Computed values

Crystal  Symmetry  System  Theory  Remark  Result
a-SiO$_{2}$ with a surface OH coverage of 4.1 per nm²  -  reaction [C6H4N3]* + HfCp(NMe2)3 → NMe2* + [C6H4N3]Hf(C5H5)(NMe2)2 (HfCp(NMe2)3 = (cyclopentadienyl)tris(dimethylamido)hafnium) at a full inhibitor layer of benzotriazole (bound by benzotriazole + OH* → C6H4N3* + H2O; 2.1 per nm²), less one molecule per cell,, surface cell area 1.45 nm², p = 10 Pa  transition-state theory on r2SCAN+rVV10  not checked against measurements; an unconfirmed saddle; one patch of a glass that a learned potential made; the reference layer relaxed to a lower form; the slab has a lower form; with estimated vibrations  log10 of the net turnover frequency in s⁻¹ at 150 °C, neglecting competing reactions -4.0; log10 of the net turnover frequency in s⁻¹ at 250 °C, neglecting competing reactions -4.2; log10 of the net turnover frequency in s⁻¹ at 350 °C, neglecting competing reactions -4.4
am-InGaZnO$_{4}$  -  Zn atom (bonded to 5 O; 3.62 Å from the defect) at an O vacancy (charge 0; the missing O was bonded to 3 In and 1 Ga; nearest metals Ga at 1.4 Å, In at 1.9 Å, In at 2.2 Å, In at 2.6 Å and Ga at 3.4 Å)  r2SCAN  such values missed their lab check; a learned potential made the glass  ⁶⁷Zn NMR quadrupolar coupling parameter C_Q 25.6 MHz; quadrupole asymmetry parameter η 0.42
amorphous WO$_{3}$ slab with a surface OH density of 4.1 per nm², modeling the native oxide on tungsten  -  reaction O-[C3H9Si]* + MoO2Cl2 → O-MoOCl2(O[C3H9Si])* at a full inhibitor layer of (dimethylamino)trimethylsilane (bound by SiMe3(NMe2) + H* → SiC3H9* + C2H7N; 2.7 per nm²), A = 1.46 nm² per cell  r2SCAN+rVV10  one patch of a glass that a learned potential made  shorter reacting Si–O bond distance at the saddle point 1.84 Å; longer of the two reacting Si-O distances at the TS 2.14 Å; reacting Mo–O bond distance at the saddle point 3.31 Å
reaction of adsorbed NH$_{3}$ with adsorbed O to give adsorbed NH$_{2}$ and adsorbed OH on Mo(110) pre-covered with 10.7 O atoms per nm²  -  in-plane cell area 1.12 nm²  rev-vdW-DF2  this method missed its lab check on clean surfaces' barriers; the layer has a lower arrangement that the search missed; the layer rearranges into a higher form than its reference, and a lower one may exist  E$_{act}$ vs. separately adsorbed reactants 1.29 eV; E$_{a}$,rev (from separately adsorbed products) 1.07 eV; ΔE$_{a}$,app (covered − clean), with gas-phase reference states 0.56 eV
Si(001)-(2×1):H surface with SB steps of the rebonded type, bare only at the reaction site  -  reaction GeH4(g) → GeH3* + H* (dissociative adsorption) at two neighbouring rebonded atoms at a step's foot (bare Si and bare Si), A = 4.73 nm² per surface cell  HSE06-D3(BJ)//r2SCAN+rVV10  not checked against measurements; other bonds change too; the product isn't quite the equation's  reaction energy with the separated reactants as the zero of energy, to the product -1.36 eV
bare Ru(0001)  -  Cl atom (bonded to Si, and to Ru of the surface; one of 3 alike) of intact adsorbed SiCl4, coverage 0.99 per nm²  r2SCAN ΔSCF on r2SCAN+rVV10 geometries  its lab check passed, but had no case like this; at best metastable, as a reacted form is lower  E$_{B}$(Cl 2p3/2) (E$_{F}$ = 0, calibrated to one experimental line) 200.74 eV
amorphous HfO$_{2}$ surface at a coverage of 6.7 OH per nm²  -  C atom (bonded to 2 O and C) of intact adsorbed tBuCOOH, coverage 0.84 × 10¹⁴ cm⁻²  HSE06 ΔSCF on r2SCAN+rVV10 geometries  its lab check passed, but had no case like this; one small patch, and a learned potential made the glass; at best metastable, as a reacted form is lower; less sure, as electrons probably drifted into a level that the hole pulls down  binding energy E$_{b}$ of the carbon 1s level with respect to the vacuum level of the surface without adsorbates (calibrated to one measured line) 293.92 eV
β-Si$_{3}$N$_{4}$  P6$_{3}$/m  Rh$_\text{Si}$ center, spin state with total moment 1 μB for defect charge -2 and 0 μB for defect charge -3, metastable form of the defect at charge -2  HSE06  one charge is never the lowest (negative U); the spin is unsure  (3-/2-) CTL above the VBM 4.48 eV; (3-/2-) CTL below the CBM 1.29 eV
an O vacancy with added 2 H near the interface of amorphous Al2O3 on amorphous InGaZnO4  -  1.4 Å into the amorphous Al2O3 from interface 2  HSE06  one site in one model; a nearby site is lower; a lower state of another sort isn't counted; a lower structure may be missing; the passivant doesn't stay bonded at the defect; includes a wider rearrangement of the stack; an unsure charge correction; not checked against measurements  dissociation energy into 2 separate interstitial H atoms 5.2 Å into amorphous Al$_{2}$O$_{3}$ (positive if bound), Fermi level at the valence band maximum of amorphous InGaZnO$_{4}$ -0.21 eV; E$_{bind}$ (>0 if bound) with respect to 2 separate H_i at 5.2 Å inside a-Al$_{2}$O$_{3}$, E$_{F}$ at the a-InGaZnO$_{4}$ mid-gap -0.21 eV